DFT results

3C-silicon carbide [F-43m, #216]
functional: r2SCAN
Frohlich parameter (hole): 0.52
Fröhlich coupling constant α<sub>e</sub>: 0.30